DFT results

formula & space group & case & functional & remark & result \\
\hline
Ba8CaSe3Te6 & P31m & - & GGA-PBEsol & - & hole mass (harmonic mean over directions) 0.406 m_e; energy of mixing from Ca3SeTe2 and Ba3SeTe2 in the P-3m1 structure 17.53 meV/atom \\
In2SiS2Se & P-1 & - & HSE & - & theoretical smallest direct gap 2.043 eV \\
Co20Al3B6 & Fm-3m & O substituting for B, 1 in 6 & r²SCAN & - & density of states within about 0.4 eV of the Fermi level 0.764 states/eV per atom; spin polarisation near the Fermi level -53.98 %; net spin moment of the cell 26.4 μB; largest spin moment on one atom 1.869 μB \\
Ti2ZnO & Cmcm & - & PBEsol+DMFT & - & largest lasting moment of a d shell in the paramagnet 0.269 μB; largest instantaneous moment of a d shell 1.688 μB; mass enhancement of the quasiparticles 1.301 \\
TaMo3Se6Te2 & P1 & I_Te (next to 1 Mo and 2 Ta), 1 in 4 & rev-vdW-DF2 & - & density of states within about 0.4 eV of the Fermi level 0.235 states/eV per atom \\
Zn6SSe5 & Pmm2 & neutral v_Se (site 1 of 3), 24-atom cell & RS-DDH & - & theoretical widest gap near the Fermi level 2.104 eV; theoretical gap between filled and empty levels 2.104 eV \\
ordered Ga0.875Al0.125P0.75As0.25 & Cmm2 & B_Ga (site 5 of 5), 7.14% B & HSE & - & theoretical widest gap near the Fermi level 1.868 eV; theoretical gap between filled and empty levels 1.868 eV \\
KRbCoF6 & F-43m & - & rSCAN & doubtful: it includes the strain energy of another functional's geometry & formation energy -2.47 eV per atom \\
NiV2Se6 & C2/m & S_Se (site 2 of 3), 1 in 18 & rVV10 & - & density of states within about 0.4 eV of the Fermi level 0.388 states/eV per atom \\
Sr2Ag3In6 & P-62m & (10-10) surface, 14.6 Å film & r²SCAN & - & mean distance to the nearest neighbour 2.873 Å; distance between the film's outermost nuclei 12.32 Å; shortest distance between two atoms 2.660 Å \\
(010) ordered CuTe0.5Se1.5 surface & Cc & 11.4 Å film & r²SCAN & - & mean distance to the nearest neighbour 2.397 Å; distance between the film's outermost nuclei 10.36 Å; shortest distance between two atoms 2.330 Å \\
Pb3Sn3SeTe5 & P2/m & In_Pb (next to 6 Te), 1 in 6 & DFT-LDA & - & substitution energy 0.21 eV \\
Ti3Ge & Cmcm & (010) surface, 9.1 Å film & GGA-PBEsol & - & theoretical band gap 0.00 eV \\
InAl2As2Sb & P3m1 & - & HSE & - & theoretical gap between filled and empty levels 0.037 eV \\
(100) Au3InSb2 surface & I4/mmm & 7.9 Å film & r²SCAN+SOC & - & work function 4.66 eV \\
ScSnF5 & C2/c & neutral v_F (next to 1 Sc and 1 Sn), 28-atom cell & GGA-PBEsol & - & mean outward shift of the defect site's first shell of neighbours -0.200 Å; largest shift of a host atom 0.471 Å \\
(001) Hf3Zr2Ti2N7 surface & C2/m & 13.9 Å film & HSE & - & work function 2.22 eV \\
SCOC & I4/mmm & neutral v_Cl, 35-atom cell, from the pure elements & GGA-PBEsol & - & formation energy 2.74 eV \\
V7Ir & I4/mmm & neutral Ir-on-V antisite (site 1 of 3), 32-atom cell & HISS & - & density of states within about 0.4 eV of the Fermi level 0.618 states/eV per atom \\
Ra2Sn & Fm-3m & - & r²SCAN+SOC & - & formation energy -0.60 eV per atom \\
Ba2MgAu6Si & R-3m & Pd_Au, 1 in 18 & r²SCAN+SOC & doubtful: it includes the strain energy of another functional's geometry & substitution energy -0.17 eV \\
Co3Ag2Al3 & C2 & neutral Al_Ag (next to 2 Ag, 6 Al and 4 Co), 32-atom cell, from the pure elements & r²SCAN & - & formation energy -0.52 eV \\
ordered CuIn0.5Al0.5Te2 & I-4 & - & r²SCAN-L & - & theoretical smallest direct gap 0.870 eV \\
Li2PdTeO6 & R3 & Sb_Te, 1 in 4 & r²SCAN & - & lattice constant a 5.132 Å; lattice constant c 14.25 Å; mean distance from the doped site to its 6 nearest neighbours 1.994 Å; change in volume per atom 0.192 % \\
SrScCuSeTe2 & Cmcm & - & r²SCAN & - & theoretical band gap 0.60 eV \\
Sr2Ni3 & - & slab cut parallel to the (100) plane, about 8 Å thick, with Ca for the outermost Sr & GGA-PBEsol & - & mean distance to the nearest neighbour 2.572 Å; height between the outermost atoms 6.615 Å; distance from a replaced site to the nearest atom of the rest of the film 3.030 Å \\
Hf2Sn2PtSe10 & Cm & two-dimensional crystal, 1 layer & r²SCAN & - & ionization energy 5.99 eV \\
(100) MnAuO3 surface & P21/m & 4.4 Å film & LDA+U & not the ground state; doubtful: it includes the strain energy of another functional's geometry & surface energy 0.71 J/m² \\
Ca4Po3Te & Pm-3m & - & WC & - & theoretical band gap 1.36 eV \\
ordered Hf0.5Ti1.5NbC3 & C2/m & B_C (site 2 of 2), 1 in 18 & r²SCAN+SOC & - & density of states within about 0.4 eV of the Fermi level 0.251 states/eV per atom \\
BaY2O4 & Fd-3m & - & SevenNet-0 (machine-learned potential) & - & longitudinal speed of sound in a polycrystal 5.309 km/s; transverse speed of sound in a polycrystal 2.439 km/s; elastic Debye temperature 311.0 K \\
ordered Sn0.2Ge0.6Si0.2 & Cm & P_Ge (site 1 of 6), 1 in 18 & SevenNet-l3i5 (machine-learned potential) & - & substitution energy 0.03 eV \\